Within HSE06, ordered Sr0.5Ca0.5NbO3 (space group P4/mmm, no. 123) (1/1 superlattice) is found to have a calculated band gap of 0.00 eV. 3R-MoS2 was studied in HISS, where its calculated band gap equals 1.46 eV. Within r²SCAN, LaAgIn3 (space group I4mm) is found to have a volume of 25.6 Å³ per atom. Within r²SCAN, TlInSb4 (space group P6/mmm) (1 + 1 superlattice) is found to have a density of 7.580 g/cm³, a mean distance to the nearest neighbour of 3.115 Å, a lattice constant a of 5.485 Å, a lattice constant c of 6.778 Å, a mean distance from Tl to its 14 nearest neighbours of 3.650 Å and a mean distance from In to its 14 nearest neighbours of 3.484 Å. Within EAM (force field), the W-Pt-Al-Cu compound W2Pt2AlCu (space group P4mm, no. 99) (1/1 superlattice) is found to have a bulk modulus of 136 GPa. the Fe-Pt-Ni-Cu compound FePtNiCu (space group I-4m2, no. 119) was studied in SevenNet-l3i5 (machine-learned potential), where its volume equals 12.6 Å³ per atom. LuScCu2Si2 (lutetium scandium copper silicide) (space group P-6m2, no. 187) (2/2 superlattice) was studied in rMS-RPBEl, where its calculated band gap equals 0.00 eV. PNCl2 (space group Cmc2_1, no. 36) was studied in rev-vdW-DF2, where its hole mass (harmonic mean over directions) equals 2.545 m_e. Within LDA, Sr2Au3Al4As (strontium gold aluminum arsenide) (space group P-4m2, no. 115) is found to have a density of states within about 0.4 eV of the Fermi level of 0.444 states/eV per atom. Within DD-PBE0, BaPbTi2O6 (barium lead titanium oxide) (space group P4mm, no. 99) (2/2 superlattice) is found to have a calculated band gap of 2.85 eV. AuAlSn (space group P42/mmc) (1 + 1 superlattice) was studied in SevenNet-l3i5 (machine-learned potential), where its bulk modulus equals 80 GPa. Within r²SCAN, the Gd-Ni-Sn compound GdNiSn (space group P6_3/mmc, no. 194) is found to have a density of states within about 0.4 eV of the Fermi level of 0.604 states/eV per atom, a spin polarisation near the Fermi level of 8.95 % and a largest spin moment on one atom of 6.821 μB.